Compound & Symmetry & Theory & Theoretical least direct gap [eV] \\
\hline
tetragonal YZnF$_{5}$ & I$\bar{4}$m2 & PBE & 5.68 \\
cubic CsK$_{2}$As & Fm$\bar{3}$m & HSE06 & 1.73 \\
NaSbF6 & Fm-3m & HSE06 & 7.71 \\
monoclinic NaCoF$_{4}$ & P2$_{1}$/c & r²SCAN+U & 2.82 \\